Computed values

## Y₃PSe₂ (C2/m)
LDA results
DOS within ~0.4 eV of EF: 0.419 states/eV per atom

## rutile vanadium(IV) oxide
AM05 results
DOS within ~0.4 eV of EF: 0.583 states/eV per atom
electron spin polarization in an energy window around EF: 69.51 %
maximum spin magnetic moment on a single atom: 1.013 μ_B

## PbGe₅C₂ (Pmm2)
r²SCAN results
DOS within ~0.4 eV of EF: 0.066 states/eV per atom
highest Γ-point phonon frequency of the simulation cell: 671.5 cm⁻¹

## SrScIn (P4/nmm)
optPBE-vdW results
DOS within ~0.4 eV of EF: 0.855 states/eV per atom

## Be₂TeO (P4̄m2)
GGA-PBEsol results
DOS within ~0.4 eV of EF: 0.149 states/eV per atom

## ScZn₂ (Imma), on the lattice of TmZn2
PBEsol+U results
DOS within ~0.4 eV of EF: 0.755 states/eV per atom

## La₄Pt₄SbAs₃ (Imm2)
r2SCAN+SOC results
DOS within ~0.4 eV of EF: 0.329 states/eV per atom

## Co₂PtGa₃ (P4/mmm)
r²SCAN results
DOS within ~0.4 eV of EF: 0.356 states/eV per atom
highest Γ-point phonon frequency of the simulation cell: 280.3 cm⁻¹